We ran PBEsol+U on CsKNaUCl6 [F-43m] (remark: doubtful: it includes the strain energy of another functional's geometry) and found that its energy relative to the composition-weighted average of Cs₂NaUCl₆ and K₂NaUCl₆ in their Fm3̄m forms is 0.416 meV atom⁻¹.